First-principles data

H diffusion along the coincidence interface of Ru(0001) with Ti-terminated TiN(111), commensurate 16:13 interface supercell, rotated 13.9°, TiN strained 0.3%/0.3% by RPBE (remark: the same calculation in r2SCAN missed its lab check; an idealized interface) -> activation energy including any defect formation (along [2-1-10]) 0.61 eV, activation energy including any defect formation (along [01-10]) 0.61 eV, activation energy in the easiest direction minus the bulk's 0.12 eV, activation energy in the easiest direction minus the bulk's, plus the segregation energy -0.35 eV
interstitial H in amorphous In-Ga oxide (In:Ga = 3:1), charge -1, with H bonded to In at 1.83 Å, In at 1.97 Å, and 2.40 Å from the nearest O by r²SCAN (remark: a learned potential made the glass; this method's wavenumbers just missed their lab check) -> highest harmonic wavenumber of H 1509 cm-1, Bader charge of H -0.45 e
gas-phase reaction SiH(OMe)3 → Si(OMe)3 + H by a collision-limit estimate on PBE0-D3(BJ) (remark: not checked against measurements) -> log10 of an upper bound on the high-pressure rate constant in s⁻¹ (200 °C) -26.1, log10 of an upper bound on the high-pressure rate constant in s⁻¹ (300 °C) -18.7, log10 of an upper bound on the high-pressure rate constant in s⁻¹ (400 °C) -13.4
methylated a-SiO2 (SiOCH model) with 2.8 Si-CH3 and 1.4 OH per nm², inhibitor layer of acetylacetone (enol) (bound by Hacac + OH* → C5H7O2* + H2O), simulation cell cross-section 1.45 nm² by optB88-vdW//r²SCAN+rVV10 (remark: r2SCAN+rVV10 missed its lab check on layers' densities and losses; another form might fill its gaps; one patch of a glass that a learned potential made; the slab may have a lower form; this layer may not form) -> saturation coverage (until sites run out or further molecules gain over 0.8 eV less than the first) 0.7 molecules per nm²
diamond cubic elemental silicon in #227, substitutional Au impurity adjacent to a substitutional Te impurity (Au_Si–Te_Si), net spin moment: 2 μB for charge +1, 1 μB for charge 0 by r²SCAN + one-dimensional multiphonon theory with HSE06 coupling (remark: the spin is unsure; the carrier changes its orbital on the way; a real capture probably passes through an excited state; from an extrapolated curve; other routes probably dominate; such values missed their lab check badly, and real capture can be far faster) -> direct multiphonon capture cross-section at 300 K (electron capture at charge +1) 3.4e-19 cm²
substrate-free Hf0.5Zr0.5O2 film 3 cation layers thick, cut parallel to the (100) plane of the antipolar Pbca crystal, pristine surface, alternating planes of hafnium and zirconium, indexed using lattice parameters 10.0, 5.2 and 5.1 Å by r²SCAN+rVV10 (remark: not checked against measurements; it may have no barrier to the lower form; only metastable) -> surface energy (mean of both faces) 2.5 J/m2, energy relative to the bulk monoclinic (P21/c) phase 1407.5 meV per cation, energy above the lowest structure found for this film 401 meV per cation, magnitude of the difference between its faces' vacuum levels 0.22 eV
gas-phase reaction Al(N(CH3)2)2Cp → AlH(N(CH3)2)Cp + CH3NCH2 by rev-vdW-DF2//PBE0-D3(BJ) (remark: not checked against measurements) -> reaction enthalpy at 298 K 129.8 kJ/mol
breaking of the Sn-O bond in a cluster model of SnO2, Sn(OH)3-OSn(OH)3, on reaction with HF in the aqueous phase, no further explicit waters, etchant at 1 mol/L, a path on which the metal first binds the new group by ωB97M-V/C-PCM//B3LYP-D4 (remark: this method missed its lab check; in ωB97M-V/SMD it lies below a neighboring minimum, so is no barrier from that side; includes the metal's uptake of water; the metal may hold too few waters; forms with a further bridge, which can be much lower, were left out) -> Gibbs energy of the first transition state relative to the separated reactants (Sn-F forms and H transfer, 25 °C) -2.7 kJ/mol
interstitial N at the coincidence interface of Si-terminated CoSi2(111) with N-terminated wurtzite AlN(000-1), solute coverage 1 atom per 1.10 nm², 9:13 coincidence cell, 13.9° rotation, AlN strained 0.7% and 0.7% by GGA-PBEsol (remark: not checked against measurements; an idealized interface, with no sites tried inside the AlN) -> segregation energy from an interstitial site in bulk CoSi2 (negative if bound) (most stable site) -1.89 eV
F⁻ attack on a TiF3-OTi(OH)3 cluster representing TiO2 with Ti–O bond rupture in aqueous medium, 3 additional explicit water molecules, 1 M etchant, pathway in which the metal first binds the incoming group by ωB97M-V/SMD//B3LYP-D4 (remark: this method missed its lab check; includes the metal's uptake of water; the metal may hold too few waters; forms with a further bridge, which can be much lower, were left out) -> Gibbs energy of the reactant complex relative to the separated reactants (25 °C) -28.3 kJ/mol, Gibbs energy of the first transition state relative to the separated reactants (Ti-F forms and H transfer, 25 °C) 0.6 kJ/mol, Gibbs energy of the first intermediate relative to the separated reactants (with the bond whole and a new group other than water on the metal, 25 °C) -65.2 kJ/mol, Gibbs energy of the second transition state relative to the separated reactants (3 H transfers, 25 °C) -14.1 kJ/mol, Gibbs energy of the second intermediate relative to the separated reactants (with the bond whole and a new group other than water on the metal, 25 °C) -46.7 kJ/mol, Gibbs energy of the third transition state relative to the separated reactants (Ti-O breaks, 25 °C) -21.0 kJ/mol
surface reaction CH2C(CH)O_ads → CH2C(C)O_ads + H_ads on single-crystal Ru(0001) by rev-vdW-DF2 -> C-H distance in the transition state (breaking bond) 1.61 Å, magnitude of the transition state's imaginary frequency (rigid slab) 836 cm-1, net Bader charge on the adsorbate in the transition state -0.95 e, zero-point correction to the forward barrier -0.12 eV
reaction between the adsorbates Ti(N(CH3)2)2Cl2 and AlH(CH3)2 that leaves Ti(N(CH3)2)2Cl and AlH(CH3)2Cl bound to the aluminum-terminated (110) face of gamma-TiAl by harmonic transition-state theory on r²SCAN+rVV10//rev-vdW-DF2 (remark: the same calculation in rev-vdW-DF2 missed its lab check on barriers; a bond is so stretched that an adsorbate may be little more than its pieces; the saddle is only one stage's, and another may be higher; DFT didn't follow the whole path; the slab's lower magnetic state isn't used) -> log10 of the backward rate constant in s⁻¹ (300 °C, per site at unit coverages) 3.9
amorphous In3GaZn2O8 with an amorphous Al2O3 overlayer, O atom (bonded to 1 H at 1.01 Å, 1 Zn at 2.02 Å and 2 In at 2.12 to 2.41 Å; bonded to the added H; 6.6 Å into the amorphous In3GaZn2O8 from the interface) at Sn on In's site with added H (charge +2; 7.1 Å into the amorphous In3GaZn2O8 from the interface) in a stack by HSE06 ΔSCF (remark: atoms' shifts narrowly missed their lab check; one small model of the interface) -> core-level O 1s binding-energy shift (relative to the same atom without the defect) 2.42 eV
solid In(C5H6ClO2)3 (C5H6ClO2 has SMILES CC(=O)C(Cl)=C(C)[O-]), molecular solid in C2/c, primitive cell of 2 formula units, assumed to pack like the corresponding iron compound by rev-vdW-DF2 -> density 1.826 g/cm³, lattice constant along the unique axis 9.438 Å
amorphous phase of In-Ga-Zn-O with 1:3:6 cation stoichiometry, Ga atom (bonded to 4 O; 3.76 Å from the defect) at an O vacancy holding one H (charge +1; as H on metal; the missing O was bonded to 2 In, 1 Ga and 1 Zn; nearest metals In at 1.8 Å, Zn at 2.2 Å, Ga at 2.2 Å, In at 2.5 Å and Zn at 3.4 Å) by r²SCAN (remark: such values missed their lab check; a learned potential made the glass; includes a lasting rearrangement of the glass) -> quadrupole coupling C_Q of ⁷¹Ga 18.7 MHz, field-gradient asymmetry η 0.50
L21 LuCu2In by LAK (remark: not checked against measurements) -> product ρλ of resistivity and mean free path (constant mean free path) 14.2 ×10⁻¹⁶ Ω m²
the gas-phase dissociation Mo(C2Me2)(CO)4 → Mo(CO)4 + MeC≡CMe, C2Me2: 2-butyne by r²SCAN-D4//ωB97X-D3(BJ) (remark: not checked against measurements) -> bond dissociation energy at 0 K 1.77 eV
Si dangling bond back-bonded to two Si and one O near the interface of the HfO2/SiO2/Si(001) stack, 0.5 Å into the Si from interface 4, the lower (001) face of Si against SiO2, total charge -1, reaction: Si-H + H in a bond of the channel → bare Si + H2 by HSE06 + transition-state theory with a kT/h prefactor (remark: one path at one site in one model; the bonds that change differ from those named; this method missed its lab check) -> log10 of the zero-point-corrected forward rate per second (at 125 °C) -4.7, log10 of the zero-point-corrected forward rate per second (at 400 °C) 2.7
molybdenum monoboride in #141, crystal structure from r2SCAN by r²SCAN+SOC + Boltzmann transport with a constant relaxation time (remark: the same calculation in r2SCAN missed its lab check on Hall coefficients for a constant mean free path) -> ordinary weak-field Hall coefficient at 295 K (negative if electron-like) (field along a) -1.23 ×10⁻¹⁰ m³/C, ordinary weak-field Hall coefficient at 295 K (negative if electron-like) (field along c) -0.338 ×10⁻¹⁰ m³/C, ordinary weak-field Hall coefficient at 295 K (negative if electron-like) (averaged over directions) -0.935 ×10⁻¹⁰ m³/C
gas-phase ion-pair formation e⁻ + InEtCl2 → InEtCl⁺ + Cl⁻ + e⁻ by PBE0-D3(BJ)//ωB97X-D3(BJ) (remark: not checked against measurements) -> thermochemical threshold energy at 0 K 7.14 eV
gaseous MoCp(CO)(NO) by ωB97M-V//ωB97X-V -> energy of the triplet relative to the singlet 16.7 kJ/mol
the gas-phase dissociative electron attachment e⁻ + PtCl(CO)2 → Pt(CO)2 + Cl⁻ by r²SCAN-D4//ωB97X-D3(BJ) (remark: not checked against measurements) -> thermochemical threshold energy at 0 K -1.26 eV
CuAl2 in I4/mcm, Ti-H pair (Ti on Al's site and interstitial H), θ phase structure, 96-site supercell, 3.49 Å apart, sharing no host neighbours, H beside 2 Al by r²SCAN -> change in the relaxation volume on pairing 0.5 Å³, largest displacement of a host atom 0.36 Å, Bader charge of Ti 1.12 e, shortest Ti-Al distance 2.66 Å, displacement of Ti off the lattice site 0.40 Å, Bader charge of H -0.92 e
free pair of neutral copper and ruthenium atoms, most stable electronic state found, E = 0 for the dissociated atoms by scalar-relativistic CCSD(T) (remark: not checked against measurements) -> interaction energy (0.7 Å apart) 567.8 eV, interaction energy (0.8 Å apart) 327.7 eV, interaction energy (0.9 Å apart) 197.8 eV, interaction energy (1.3 Å apart) 28.99 eV, interaction energy (1.4 Å apart) 17.92 eV, interaction energy (1.6 Å apart) 6.387 eV